Computed values

Formula & Symmetry & System & Method & Solution energy of Cr [eV] & Solution energy of Cr at the solubility limit [eV] & Change in crystal volume on incorporating a single chromium impurity [Å^3] \\
\hline
cubic Hf$_{4}$BN$_{3}$ & Pm$\bar{3}$m, no. 221 & dilute Cr impurity & r²SCAN & 2.37 & 2.37 & -4.7 \\
Hf4InN & P2/m & dilute Cr solute & r²SCAN & 0.76 & 0.76 & -3.3 \\
Co4Ir3 & Immm & dilute Cr solute & r²SCAN & -0.60 & 0.52 & 0.8 \\
rhombohedral Ti$_{2}$WRh$_{9}$ & R3m, no. 160 & dilute Cr impurity & r²SCAN & -0.33 & 0.18 & -1.5 \\
orthorhombic NbSi & Cmcm, no. 63 & dilute Cr impurity & r²SCAN & 0.23 & 0.48 & -2.2 \\
orthorhombic Nb$_{4}$GaC$_{2}$ & Cmcm, no. 63 & dilute Cr impurity & r²SCAN & 0.78 & 0.78 & -4.3 \\
Zr$_{2}$GaC MAX phase & - & dilute Cr impurity & r²SCAN & 1.23 & 1.23 & -9.1 \\
trigonal Zr$_{2}$TiC$_{3}$ & P$\bar{3}$m1, no. 164 & dilute Cr impurity & r²SCAN & 0.72 & 0.72 & -2.1 \\